DFT results

Calculations on C14H17N3O2 [C2] with r2SCAN+rVV10 yield a calculated bandgap energy of 3.41 eV. With DFT-r2SCAN, we obtain for Ir3Zn intermetallic [I4/mmm, No. 139] an average Ir Bader charge of -0.23 e and an average Zn Bader charge of 0.68 e. With DFT-r2SCAN, we obtain for Mg3Au2In intermetallic [P4/mmm, No. 123] a volume-normalised absorption cross-section of a small spherical particle in water over 400–700 nm of 8.9 μm²/μm³ and a volume-normalised absorption cross-section of a small spherical particle in water over 700–1350 nm of 1.2 μm²/μm³. Calculations on tantalum telluride (Ta2Te) [C2/m, No. 12] with DFT-r2SCAN yield a per-atom electron population of the occupied Ta(5d) states of 4.1, a mean energy of the filled tantalum 5d states measured from the Fermi level of -2.44 eV, a per-atom electron population of the occupied Te(5s) states of 1.7, a mean energy of the filled tellurium 5s states measured from the Fermi level of -12.92 eV, a per-atom electron population of the occupied Te(5p) states of 4.1 and a mean energy of the filled tellurium 5p states measured from the Fermi level of -4.86 eV. With DFT-r2SCAN, we obtain for strontium copper germanide (SrCuGe) [Imm2, No. 44] an interband ε2 at 0.5 eV of 17, an interband ε2 at 0.75 eV of 15, an interband ε2 at 1 eV of 8.7, an interband ε2 at 1.25 eV of 12, an interband ε2 at 1.5 eV of 13 and an interband ε2 at 2 eV of 16. Calculations on WMn2Pd9 intermetallic [P4/mmm, No. 123] with DFT-r2SCAN yield a Mn-projected spin moment magnitude from a calculation with spin-orbit coupling of 4.22 μB. Calculations on Na4Cr2O8·3H2O [Fdd2, No. 43] with r2SCAN with spin–orbit coupling yield a spin splitting of the valence band of 0.00 meV and a conduction band spin-splitting energy of 0.00 meV. With DFT-r2SCAN, we obtain for Pt2Zn3 intermetallic [Fdd2, No. 43] a calculated electronic band gap Eg with SOC included of 0.00 eV. Calculations on WMoTe2Se2 [P3m1] with r2SCAN+rVV10 shifted to the HSE06 gap yield an ordinary refractive index at 589 nm of 4.93 and a refractive index for 589 nm light polarised parallel to the c-axis of 3.79. With DFT-r2SCAN, we obtain for barium phosphide (BaP10) [Cmc21, No. 36] an elastic stiffness C44 of 15.5 GPa, an elastic stiffness C55 of 22.5 GPa and an elastic stiffness C66 of 9.5 GPa. Calculations on Lu2CI2 [P-3m1] with r2SCAN+rVV10 shifted to the HSE06 gap yield an ordinary refractive index at 589 nm of 3.07 and a refractive index for 589 nm light polarised parallel to the c-axis of 2.91. With DFT-r2SCAN, we obtain for VWMoRu intermetallic [F-43m, No. 216] an E_f of -0.08 eV/atom. Calculations on NiPd5Zn4 intermetallic [P4/mmm, No. 123] with DFT-r2SCAN yield a worst-axis ρ0λ of 15.4 ×10⁻¹⁶ Ω m². With DFT-r2SCAN, we obtain for RuRh2In4 intermetallic [I4/mmm, No. 139] a per-atom electron population of the occupied In(5p) states of 1.9 and a mean energy of the filled indium 5p states measured from the Fermi level of -3.81 eV. With r2SCAN+U+rVV10, we obtain for copper(II) hexafluoroantimonate [P-1, No. 2] an average Bader volume of Cu of 8.7 Å3, an average Bader volume of Sb of 8.3 Å3 and an average Bader volume of F of 13.8 Å3. Calculations on magnesium iridium boride (Mg3Ir8B6) [Fmmm, No. 69] with DFT-r2SCAN yield a mean imaginary part of the interband dielectric function from 800 to 2500 nm of 27.